{"compound": "Ca2ZnCd3Ga2Al2", "space_group": "C2, #5", "method": "r²SCAN", "shortest center-to-vertex distance in the Ca coordination polyhedron [Å]": 3.234, "longest Ca–neighbour distance in the first coordination sphere [Å]": 3.735}
{"compound": "BaCa3Zn4Ge4", "space_group": "C2/m, #12", "method": "r²SCAN", "shortest center-to-vertex distance in the Ca coordination polyhedron [Å]": 3.167, "longest Ca–neighbour distance in the first coordination sphere [Å]": 3.412}